Computed values

compound & system & functional & remark & result \\
\hline
CH$_3$C(C)(CH$_3$)NH$_2$ adsorbed on the Ir (111) facet & - & r²SCAN+rVV10//rev-vdW-DF2 & the same calculation in rev-vdW-DF2 missed its lab check & formation energy (gas-phase references: CH$_4$, NH$_3$, H$_2$) 2.04 eV \\
SiH$_3$SiH$_2$ adsorbed on the Si-terminated (111) face of C54-type TiSi$_2$ after preadsorption of 8.8 Br atoms per nm² & supercell area of 1.36 nm² & optB88-vdW//rev-vdW-DF2 & the same calculation in rev-vdW-DF2 missed its lab check on clean surfaces; the surface itself rearranges; the layer rearranges into a higher form than its reference, and a lower one may exist; an adsorbed state may be short-lived; the layer has a lower arrangement that the search missed; the search may have missed a lower arrangement of the layer; may include a further rebuilding of the surface; the layer is metastable & ΔE$_f$ [SiH$_4$(g)/H$_2$(g) reference] 0.42 eV; coverage-induced change in adsorption energy from the clean surface (positive if weaker) 0.90 eV \\
a-InGaZnO (In:Ga:Zn = 1:4:1) with one O atom replaced by F & site-averaged, Fermi level at the conduction band minimum (n-type limit), ½F$_2$ and ½O$_2$ references & DD-PBE0 & a learned potential made the glass; not checked against measurements; some of its traps are shallow in r2SCAN, and may ionise in a larger cell & E$_f$ (q = -1) 0.07 eV \\
atomic C adsorbed on W(110) & - & rev-vdW-DF2 & this method missed its lab check & ΔE$_f$ [CH$_4$(g)/H$_2$(g) reference] 0.72 eV \\
Ru(OH)F$_4$ adsorbed on the Ru (0001) facet & - & rev-vdW-DF2 & this method missed its lab check & formation energy (reference phases: Ru(s), HF(g), H$_2$O(g), H$_2$(g)) -0.35 eV \\
AlBrCl3 adsorbed on Al-terminated Al3Ti(110) & - & rev-vdW-DF2 & this method missed its lab check; some starts fell apart, so it may be short-lived & formation energy (reference phases: Al(s), HBr(g), HCl(g), H$_2$(g)) -5.84 eV \\
Ni(cyclo[CCHCHCHCH])(NO) adsorbed on Si-terminated NiSi2(111) & - & RPBE//rev-vdW-DF2 & the same calculation in rev-vdW-DF2 missed its lab check & energy of formation from Ni(s), CH$_4$(g), NH$_3$(g), H$_2$O(g) and H$_2$(g) 9.49 eV \\
O interstitial in amorphous In-Ga-Zn-O (In:Ga:Zn = 1:3:2) & at a site where it rests at charge 0 as a peroxide ion, with O bonded to Ga at 1.96 Å, Zn at 2.13 Å, and O bonded to Ga at 1.94 Å, Ga at 2.19 Å, Fermi level at the conduction band minimum, against ½O2 & DD-PBE0 & a learned potential made the glass; not checked against measurements, and a related check on crystals missed; a single hole may be bound too weakly; one site in one model & E$_f$ (q = -1) -0.34 eV \\